DFT results

* (10-10) ordered Mg0.5Zn0.5S surface (No. 156), ZnS-terminated, with MgS beneath, from the bulk band edges: r²SCAN E_vac − E_VBM 7.03 eV
* TlPbI3 (Cmcm), (010) surface, ending in half a plane of Tl over 2 I, from the bulk band edges: r2SCAN+rVV10 E_vac − E_VBM 5.53 eV
* (110) K2GeAs2 surface (No. 72), K-terminated, with As beneath, from the bulk band edges: HSE E_vac − E_VBM 2.50 eV
* (010) Ni3SnP4O16 surface (No. 6), O-terminated, with O and NiSnP2O4 beneath, from the bulk band edges: r²SCAN E_vac − E_VBM 7.37 eV
* (001) CoP2O6 surface (No. 15), terminated by 2 O, with O and P beneath, from the bulk band edges: HSE E_vac − E_VBM 9.37 eV
* (11-3) double perovskite OsLa2NaO6 surface, O-terminated, with 2 O beneath, from the bulk band edges: r²SCAN E_vac − E_VBM 4.68 eV
* (11-1) InBiO3 surface (No. 15), O-terminated, with BiO beneath, from the bulk band edges: HSE E_vac − E_VBM 7.51 eV
* (001) ZrCuKSe3 surface (No. 63), terminated by a half-occupied layer of KCuSe, with Se beneath, from the bulk band edges: HSE E_vac − E_VBM 4.91 eV
* (30-2) NbTaO5 surface (No. 14), terminated by a half-occupied layer of O, with a half-occupied layer of O and NbO beneath, from the bulk band edges: r²SCAN E_vac − E_VBM 8.32 eV
* (001) Ni2BaS4 surface (No. 11), terminated by a half-occupied layer of BaS, with BaS beneath, from the bulk band edges: HSE E_vac − E_VBM 4.67 eV
* (001) PtAgTeO6 surface (No. 15), terminated by 3 O, with PtTe beneath, from the bulk band edges: r²SCAN E_vac − E_VBM 8.54 eV
* (110) tetragonal Ruddlesden-Popper Hf2Sr3O7 surface, terminated by a half-occupied layer of O, with Sr3Hf2O3 beneath, from the bulk band edges: r²SCAN E_vac − E_VBM 6.02 eV
* monoclinic GeAs (C2/m), (20-1) surface, ending in As over 2 As, from the bulk band edges: r2SCAN+rVV10 E_vac − E_VBM 4.78 eV
* (110) tetragonal perovskite ZrSrO3 surface, O-terminated, with Zr2O2 beneath, from the bulk band edges: r²SCAN E_vac − E_VBM 5.95 eV
* (010) CoCl2·H2O surface (No. 33), H-terminated, with O beneath, from the bulk band edges: HSE E_vac − E_VBM 8.27 eV
* ZnBeSe2 (Pmc21), (100) surface, ending in BeSe over ZnSe, from the bulk band edges: HSE E_vac − E_VBM 6.32 eV